## CaZrFe₄ in F4̄3m
rev-vdW-DF2 results
remark: doubtful: it includes the strain energy of another functional's geometry
E_form: -0.02 eV atom⁻¹

## ordered Hg₀.₄Zn₀.₆S₀.₄Se₀.₆ in R3m
PET-OMat-S (machine-learned potential) results
bulk modulus K: 53 GPa

## Na5InGe2 in P21/m, -0.8% uniaxial strain along [100]
PBEsol results
volume: 27.4 Å³/atom

## YAlSi₂O₇ in C2/m, at the lattice parameters of YScSi₂O₇
WC results
calculated bandgap: 3.77 eV